Computed values

Crystal; Symmetry; System; experiment; Functional; Remark; Result
graphite (C); P63/mmc; F_i[0] defect, supercell size: 36 atoms, reference: pure elements; -; optB88-vdW; doubtful: it includes the strain energy of another functional's geometry; E_form 0.32 eV
In4Se3S; Cm; 2D form, 2-layer stack; -; PBE+D3(BJ); -; cleaving energy 0.31 J/m2
GeSiO4(001); P21/c; thickness t = 4.7 Å; -; HSE06@PBE; -; computed direct gap Eg,dir 6.083 eV
H2MnO2; C2/m; V_O[0] defect, 30 atoms per supercell; -; rev-vdW-DF2; -; "mean outward NN displacement Δr around the defect -1.085 Å; largest atomic shift in the host crystal 1.085 Å"
rock-salt LiBr; Fm-3m; (001) surface, 16.2 Å film; -; LDA; -; E_vac − E_VBM 6.69 eV
wurtzite CdS(11-20); -; thickness t = 6.3 Å; CdS (P63mc): electron affinity 4.5 eV; GGA-PBE; -; electron affinity (EA) 4.11 eV
FeB-type YPt; Pnma; -; -; r2SCAN+rVV10; -; density of electronic states g(E) within roughly 0.2 eV on either side of the Fermi level 0.550 states/eV per atom
Sc3In2N5; R-3m; Sc_In[0] defect, supercell size: 30 atoms, reference: pure elements; -; LDA; doubtful: it includes the strain energy of another functional's geometry; E_form -4.66 eV